When a (11-20)-oriented surface of AlGeP (P3m1) (film 9.8 angstroms in thickness) is calculated with SCAN (remark: doubtful: it includes the strain energy of another functional's geometry), the surface energy σ is 1.10 J/m2.
We ran BEEF-vdW on a (110)-oriented surface of Fe3PtPd2 (Pmmm) (film 6.5 angstroms in thickness) (remark: doubtful) and found that its spin polarisation in the vicinity of the Fermi level is -61.92 %.
When Mg3In2Ga (Cmmm) is calculated with HSE, the density of electronic states g(E) within roughly 0.4 eV on either side of the Fermi level is 0.327 states/eV per atom.
When a (100)-oriented surface of CoAlGe (P4/nmm) (film 5.8 angstroms in thickness) is calculated with SOGGA, the work function Φ is 4.77 eV.
When a two-dimensional structure of ZrSn2S6 (P-31m) (2 layers thick) is calculated with GLLB-SC, the me* is 0.43 m_0.
When V_In× (12-fold site) in CaPt2In7 (I4/mmm) (simulation box of 30 atoms) is calculated with r²SCAN+SOC, the density of electronic states g(E) within roughly 0.4 eV on either side of the Fermi level is 0.406 states/eV per atom.
We ran HSE on BaBAsO5 (P3_121) and found that its calculated width of the largest electronic gap close to EF is 5.867 eV and its calculated energy separation between the highest filled and lowest empty states is 5.867 eV.
We ran HISS on a (001)-oriented surface of TlFeBr4 (Pnna) (film 15.2 angstroms in thickness) (remark: not the ground state) and found that its highest spin moment of any atom is 4.080 Bohr magnetons.
When a (001)-oriented surface of TiVGe (P4/nmm) (film 7.0 angstroms in thickness) is calculated with r²SCAN, the density of electronic states g(E) within roughly 0.2 eV on either side of the Fermi level is 0.785 states/eV per atom, the spin polarisation in the vicinity of the Fermi level is 48.56 % and the highest spin moment of any atom is 0.919 Bohr magnetons.
We ran optB88-vdW on Au_Bi× in MgAu5Bi (P4/mmm) (simulation box of 28 atoms) and found that its density of electronic states g(E) within roughly 0.4 eV on either side of the Fermi level is 0.361 states/eV per atom.
In experiments on undoped GaAs (F-43m), the band gap is 1.4 eV (300 K). We ran LMBJ on Sb_Ga in GaAs (doped with 6.25% antimony) and found that its calculated width of the largest electronic gap close to EF is 0.654 eV and its calculated energy separation between the highest filled and lowest empty states is 0.201 eV.
When Na_Pb in clausthalite (PbSe) (site fraction 1/16) is calculated with PET-MAD-S 1.6 (machine-learned potential), the substitutional energy is -1.20 eV.
When TiRu2Ni3Al4 (P4mm) is calculated with SevenNet-l3i5 (machine-learned potential), the elastic stiffness coefficient c44 is 67.50 GPa, the ν (Hill average) is 0.359, the vL (polycrystal) is 6.406 km/s, the transverse wave speed cT in a polycrystalline solid is 3.002 km/s and the Debye characteristic temperature from elastic data is 427.9 K.
We ran r²SCAN on a (010)-oriented surface of ordered Sn0.4Ge0.6Se0.8Te0.2 (Cm) (film 4.1 angstroms in thickness) and found that its electron affinity (EA) is 3.82 eV.
We ran LDA on Se_F (2-fold site) in a sheet of PtOF2 (site fraction 1/16) (remark: doubtful) and found that its work function Φ is 7.33 eV.
When a neutral Ge vacancy (site 5 of 5) in SnGe3 (C2) (36-atom cell, Sn-rich) is calculated with GGA-PBEsol (remark: doubtful: it relaxed to a cell whose proportions differ from the given one's by over 8%), the E_f is 1.78 eV.
When a neutral O interstitial in Pt7Ni (Fm-3m) (32-atom cell, from the pure elements) is calculated with HSE (remark: doubtful: it includes the strain energy of another functional's geometry), the E_f is -0.39 eV.
When a (101)-oriented surface of RhCu5 (P4/mmm) (film 10.0 angstroms in thickness) is calculated with r²SCAN, the calculated Eg is 0.00 eV.
We ran r²SCAN on Fe_Co (next to 9 Co and 3 Ni) in Co3PdNi (R3m) (doped with 16.7% iron) (remark: doubtful: differences from other cells or methods may come from unequal k-meshes, smearings or other settings) and found that its total spin moment per cell is 14.4 Bohr magnetons.
When Mg3La3Pt2Pd (P-62m) is calculated with r²SCAN, the volume per atom is 23.7 Å³/atom.
When V_I× (site 1 of 3) in a sheet of HgI2 (24-atom host supercell, Hg-rich regime) is calculated with r²SCAN, the E_f is 1.44 eV.
We ran HSE06+D3(BJ) on Te_Se× (site 6 of 7) in Pt3ZrTeSe7 (P3m1) (36-atom cell, μi = μi(pure element)) (remark: doubtful: it includes the strain energy of another functional's geometry) and found that its E_f is 0.67 eV.
We ran LDA on ordered Mg0.5Zn0.5S (P3m1) and found that its calculated Eg is 2.27 eV.
When Rb4In4PoTe3 (Cm) is calculated with HSE (remark: doubtful: it includes the strain energy of another functional's geometry), the mixing energy relative to RbInPo and RbInTe in the Cmcm structure is 1.486 meV/atom.
We ran EAM (force field) on Mg3Pt7 (C2/m) and found that its compression modulus is 167 GPa.
We ran rVV10 on Bi_i× in ikunolite (Bi4S3) (28-atom host supercell, Bi-rich regime) and found that its E_f is 1.79 eV.
We ran LDA on Br_Te (3-fold site) in AsTe2 (C2/m) (site fraction 1/24) and found that its substitutional energy is -0.88 eV.
We ran MACE-MPA-0 (machine-learned potential) on ordered Cu6In0.5Ga0.5Sn (P-6m2) and found that its formation energy is -0.01 eV atom⁻¹.
We ran r²SCAN on V_Ru× (site 2 of 3) in ordered W0.5Mo0.5Ru2Ir (Amm2) (32-atom cell, μi = μi(pure element)) and found that its E_f is 2.79 eV.
When Cu_Hg in HgCN2 (P2_1/c) (site fraction 1/8) is calculated with r²SCAN0 (remark: doubtful), the calculated width of the largest electronic gap close to EF is 3.354 eV.
When Mn_Ti (site 2 of 3) in Ti4Pt3 (R-3) (site fraction 1/16) is calculated with r²SCAN (remark: doubtful: the cells may be in different spin or electronic states, so their differences needn't come from the stated change), the substitutional energy is -0.17 eV.
We ran r²SCAN on Na_Ca in orthorhombic CaSnO3 (site fraction 1/8) and found that its lattice parameter a is 5.684 Å, its unit-cell edge length b is 7.887 Å, its c-axis lattice parameter is 5.520 Å, its average bond length at the dopant site (8 nearest neighbors) is 2.615 Å and its atomic volume change ΔΩ/Ω0 is 0.031 %.